| Formula | Symmetry | System | Theory | Remark | Theoretical lowest direct bandgap [eV] | expt. |
|---|---|---|---|---|---|---|
| GeSi₃(112̄0) surface | P3m1 | 7.7 Å film, hydrogen-capped | PBE0@PBE | - | 3.319 | - |
| Si-XII(101̄0) surface | - | 6.1 Å film, hydrogen-capped | HSE06 hybrid DFT | - | 2.253 | bulk Si (Fd-3m): smallest direct gap 3.4 eV (298 K, at Γ) |
| In₄Te₂SeS | Pm | two-dimensional structure, 1 layer | PBE0+D4 | - | 2.888 | - |
| GaAlO₃ | - | (0001)-cut slab, about 9 Å thick | HSE06@PBE | - | 5.237 | - |
| Be₃ZnS₂Te₂ | R3m | - | DFT (PBE) | - | 1.661 | - |
| MgCdZn2O4 | Amm2 | (010) surface, 8.0 Å film | HSEsol | - | 0.602 | - |
| HfMoO5 | Cm | (010) surface, 3.8 Å film | HSE06@PBE | doubtful: the cells may differ in a second way, such as a distortion that only some of them made, so their differences needn't come from the stated change | 4.543 | - |
| hexagonal La₂O₃(0001) surface | P3̄m1 | 12.1 Å film | HSE06@PBE | - | 5.829 | La2O3 (C-form, Ia-3): optical gap 5.6 eV (film, onset of strong absorption, UV absorption edge) |
| WO₂ | R3m | two-dimensional structure, 2 layers | PBE+D3(BJ) | - | 1.692 | - |
| CdHgZnTe3 | P3m1 | (11-20) surface, 4.5 Å film | HSEsol | - | 2.539 | - |
| InAlPSb | R3m | - | PW91 | doubtful: the gap is so narrow that the bands may be crossed or inverted | 0.134 | - |
| In₃Al₂GaP₃As₃(010) surface | Cm | 12.3 Å film | PBE0@PBE | - | 2.680 | - |